PBE0@PBE gives the (110) surface of MgZnO2 (P4/mmm) (4.3 Å film) an EA of 2.84 eV.
HSE06 gives the (010) surface of TiGeO4 (Cmmm) (9.6 Å film) a theoretical minimum direct band gap of 2.305 eV.
r2SCAN predicts that tetragonal MoWO6 (P4mm, no. 99) has an E_f of -2.18 eV/atom.
PBEsol+D3 gives the point defect V_H^{0} (site 2 of 2) in trigonal Mg3H4O5 (P-3m1, no. 164) (48-atom cell, chemical potentials of the pure elements) (remark: doubtful: it includes the strain energy of another functional's geometry) a formation energy E_f of 3.21 eV.
MACE-MPA-0+D3(BJ) (machine-learned potential) predicts that a neutral Cu vacancy in Ag3CuI4 (P-43m) (32-atom cell, from the pure elements) has a formation energy E_f of -0.17 eV.
r2SCAN gives the (11-20) surface plane of rhombohedral InGaAsSb (R3m, no. 160) (8.6-Å-thick slab) a surface energy γ of 0.37 J m⁻².
PBE gives Bi substituting for Ge in SnGeO4 (Cmmm) (1 in 4) a lattice parameter a of 6.721 Å, a cell length b of 6.740 Å, a cell length c of 3.159 Å, a mean distance between the dopant and its 6 nearest neighbours of 2.190 Å and a change in average atomic volume of 6.910 %.
r2SCAN gives orthorhombic Sn3Si2CGe4 (Imm2, no. 44) a density of electronic states g(E) within roughly 0.4 eV on either side of the Fermi level of 0.063 states/eV per atom.
r2SCAN+rVV10 predicts that monoclinic Hf2ZrTiS8 (P2/m, no. 10) (remark: doubtful: it includes the strain energy of another functional's geometry) has an E_f of -1.79 eV/atom.
vdW-DF-cx gives the (110) surface plane of tetragonal Co2PdNi2 (I4mm, no. 107) (7.1-Å-thick slab) (remark: doubtful: it includes the strain energy of another functional's geometry) a surface energy γ of 2.62 J m⁻².
PBE gives trigonal Sn2SiGe3 (P3m1, no. 156) (remark: doubtful) a density of electronic states g(E) within roughly 0.2 eV on either side of the Fermi level of 0.051 states/eV per atom.
PBE predicts that hexagonal MoAl5 (P6322, no. 182) has an E_f of -0.25 eV/atom.